Calculated properties

With r2SCAN meta-GGA, we obtain for PdFe (space group Pm-3m) (remark: not the ground state; without LO-TO splitting) an ω_max(Γ) of 180 cm⁻¹.
With r2SCAN meta-GGA, we obtain for CsF2H (space group P63/mmc) (remark: doubtful) a hole conductivity effective mass (directional harmonic mean) of 4.724 m₀.
Calculations on Pb4STe3 (space group R-3m) (+3% biaxial strain in the (0001) plane) with r2SCAN meta-GGA yield a V/N of 33.5 Å^3/atom.
With v2-sregTM, we obtain for C40 Si2Ti (uniaxial ε_[1-100] = +1.5%, ε⊥ = 0) a D(E) averaged from about 0.2 eV below to about 0.2 eV above EF of 0.397 states/eV per atom.